Formula & Case & Functional & Remark & log10 of the rate constant from the adsorbed state in s⁻¹ at 250 °C \\
\hline
amorphous Al2O3 with 7.2 OH per nm² & reaction O-[C3H9Si]* + HfCl4 → O-HfCl3* + [C3H9Si]Cl at a full inhibitor layer of (dimethylamino)trimethylsilane (bound by SiMe3(NMe2) + H* → SiC3H9* + C2H7N; 2.7 per nm²), less one molecule per cell,, 1.11 nm² cell, gas at 10 Pa & transition-state theory on HSE06-D3(BJ)//r2SCAN+rVV10 & not checked against measurements; one patch of a glass that a learned potential made; the slab has a lower form; with estimated vibrations & -5.2 \\